Calculations on Al1 Ga1 Lu2 O1 S5 [Cm] with DFT (r2SCAN) (remark: doubtful) yield a direction-averaged hole mass m<sub>h</sub> (harmonic mean) of 0.608 m_0. Calculations on Ga1 In1 O3 [C2/m] with DFT (r2SCAN) (remark: doubtful) yield a direction-averaged hole mass m<sub>h</sub> (harmonic mean) of 0.847 m_0. Calculations on Au8 O3 S1 [P-42m] with DFT (PBEsol) yield a direction-averaged hole mass m<sub>h</sub> (harmonic mean) of 0.255 m_0. With DFT (PBE), we obtain for Hf1 N8 Si5 [Pm] a direction-averaged hole mass m<sub>h</sub> (harmonic mean) of 1.185 m_0.